Simulation summary

We ran B3LYP-D4/C-PCM with no outer waters on [Fe(CH3N5)2(OH)2(H2O)2]+ (solvent: water) (distorted octahedral, sextet, ligand bound by 2 ring N, protonated at ring N ×2; ligand, in any protonation state: 5-aminotetrazolate) and found that its shortest bond length from Fe to the ligand's ring N is 2.149 Å, its longest bond length from Fe to the ligand's ring N is 2.210 Å, its shortest bond length from Fe to hydroxide is 1.876 Å, its longest bond length from Fe to hydroxide is 1.905 Å, its shortest bond length from Fe to water is 2.186 Å and its longest bond length from Fe to water is 2.223 Å.